DFT results

monoclinic Ni₃Ga₄ (C2/m, No. 12)
functional: DFT-LDA
DOS near E_F (about ±0.2 eV): 0.459 states/eV per atom

HfZr2TiS8 (P-4m2)
functional: hybrid DFT (HSE06)
computed energy gap: 1.21 eV